Simulation summary

We ran r2SCAN on a (110)-oriented C$_{4}$Hf$_{4}$Nb surface (I4/m) (HfC termination above C) and found that its WF is 3.47 eV.

When a (01$\bar{1}$2)-oriented Co$_{2}$NiV surface (R$\bar{3}$m) (VCo termination above 2 Ni) is calculated with r2SCAN, the WF is 4.70 eV.